Simulation summary

formula; symmetry; system; functional; calculated band gap [eV]
Sc4In3N7; R-3m, #166; R-3m ordering, 29% unlike pairs; DFT-PBEsol; 0.97